Computed values

Calculations on butanal adsorbed on amorphous SiO2 with 4.1 F per nm² (coverage 0.69 per nm², intact) with r²SCAN+rVV10 (remark: one small patch, and a learned potential made the glass; the surface is metastable, as it has a lower form; at best metastable, as a reacted form is lower in r2SCAN+rVV10) yield a shortest non-bonded adsorbate C to surface O distance of 2.78 Å.

Calculations on the reaction Y(acac)2* + F* + Hacac(g) → Y(acac)3* + HF(g) at a top Y atom (originally bonded to 3 O and 3 F) on fluorine-terminated bixbyite-type Y2O3(111) with a F surface density of 3.1 nm⁻² (1.94 nm² cell) with ωB97M-V//r²SCAN+rVV10 (remark: not checked against measurements; a state may be metastable) yield a ligand-uptake reaction energy of 0.52 eV.

With ωB97X-D3(BJ), we obtain for gaseous As(OH)2⁺ (singlet, cation of: dihydroxoarsenic) a Hirshfeld atomic charge of As of 0.87 e, a minimum Hirshfeld charge of any OH ligand of 0.05 e and a most positive Hirshfeld fragment charge of a hydroxo (OH) ligand of 0.08 e.

Calculations on cyclo[C(CH2)CHCHCHCH](ads) + O(ads) → cyclo[C(CH)CHCHCHCH](ads) + OH(ads) on Ir(111) with harmonic transition-state theory on rev-vdW-DF2 (remark: this method missed its lab check on barriers) yield a log10 of the forward rate coefficient in s⁻¹ per surface site at 200 °C, for unit coverages of the reactants of -1.9, a log10 of the forward rate coefficient in s⁻¹ per surface site at 300 °C, for unit coverages of the reactants of 0.7, a log10 of the forward rate coefficient in s⁻¹ per surface site at 400 °C, for unit coverages of the reactants of 2.6 and a log10(k_rev/s⁻¹) at 300 °C, per site at unit coverages of 7.9.

With LAK on r²SCAN geometries, we obtain for a Ga atom (bonded to 4 O; 3.73 Å from the defect) at an O vacancy holding one H (charge -1; as H on metal; the missing O was bonded to 2 In, 1 Ga and 1 Zn; nearest metals Zn at 1.6 Å, Ga at 2.2 Å, In at 2.4 Å, Ga at 3.1 Å and In at 3.3 Å) in InGaZnO4 (amorphous) (remark: such values missed their lab check; a learned potential made the glass; metals trap two of the electrons, and in HSE06 such forms are almost never as stable as charge +1) a ⁷¹Ga C_Q of 21.3 MHz.

Calculations on an O atom (bonded to 1 In, 1 Ga and 2 Zn; 3.14 Å from the defect) at interstitial H (charge -1; as H on metal; nearest metals Zn at 1.7 Å, Ga at 1.9 Å, Zn at 2.6 Å, Ga at 2.9 Å and In at 3.0 Å) in a-InGaZnO (In:Ga:Zn = 1:2:1) with LAK on r²SCAN geometries (remark: such values missed their lab check; a learned potential made the glass; usually not the lowest form at this charge; includes a lasting rearrangement of the glass) yield a ¹⁷O C_Q of 2.14 MHz.

With optB88-vdW//rev-vdW-DF2, we obtain for the reaction Pt(cod)* → Pt* + cod* on Si-terminated PtSi(011) (axes b < a < c) (cod: 1,5-cyclooctadiene) (remark: the same calculation in rev-vdW-DF2 missed its lab check; the saddle has no imaginary mode on a rigid slab) an activation energy (E_a) relative to the adsorbed reactant state of 1.74 eV.

Calculations on an isolated neutral N–Sb atom pair (lowest electronic state found, relative to the separate atoms) with scalar-relativistic ωB97M-V (remark: not checked against measurements) yield a pair potential V(r) at r = 0.45 Å of 1015.7 eV, a pair potential V(r) at r = 0.5 Å of 753.9 eV, a pair potential V(r) at r = 0.6 Å of 425.8 eV, a pair potential V(r) at r = 0.7 Å of 251.3 eV, a pair potential V(r) at r = 0.8 Å of 155.0 eV and a pair potential V(r) at r = 0.9 Å of 98.84 eV.